Computed values

formula  system  functional  remark  non-dissociative adsorption energy (negative if bound) [eV]
hydroxylated m-ZrO2(-111) with 4.5 × 10¹⁴ bridging OH/cm²  bis(ethylcyclopentadienyl)ruthenium adsorbed on a full inhibitor layer of butylphosphonic acid (bound by BuPO3H2 + OH* → PC4H10O3* + H2O; 4.5 per nm²), less one molecule per cell,, cell footprint 1.33 nm²  HSE06-D3(BJ)//r2SCAN+rVV10  not checked against measurements; the reference layer relaxed to a lower form  -0.97
a-Si3N4 slab terminated by NH2 (4.3 nm⁻²) and NH (4.3 nm⁻²)  bis(ethylbenzene)molybdenum adsorbed on a full inhibitor layer of acetic acid (bound by AcOH + NH2* → C2H3O2* + NH3; 4.3 per nm²), cell footprint 1.16 nm²  optB88-vdW//r2SCAN+rVV10  not checked against measurements; crowded by its periodic images; one patch of a glass that a learned potential made; the slab has a lower form  -1.23